DFT results

Formula & Space group & Case & Functional & Remark & Result \\
\hline
trigonal sodium fluorotitanate & P$\bar{3}$1m, No. 162 & - & WC & doubtful: it includes the strain energy of another functional's geometry & E$_f$ -3.2 eV/atom \\
rhombohedral MgZn$_6$Se$_5$Te$_2$ & R3m, No. 160 & neutral tellurium monovacancy (next to 4 Zn), 42-atom supercell, referenced to the pure elements & AM05 & doubtful: it includes the strain energy of another functional's geometry & defect formation enthalpy ΔH$_f$ 2.8 eV \\
Ge7S2SeTe4 & Cm & - & PBEsol & - & cell parameter a 6.964 angstrom; length of lattice vector b 4.025 angstrom; lattice parameter c 23.59 angstrom \\
monoclinic Al$_4$NAs$_3$ & C2, No. 5 & - & PBEsol & - & cell parameter a 7.619 angstrom; length of lattice vector b 10.64 angstrom; lattice parameter c 3.764 angstrom \\